Calculated properties

At the DFT (r2SCAN) level, MnCaSrSeO6 (space group I-4) (remark: not the ground state; doubtful: the cell and its end members may not have kept one structure) shows a mixing energy relative to Sr2MnSeO6 and Ca2MnSeO6 in the I4/m structure of 7.439 meV/atom.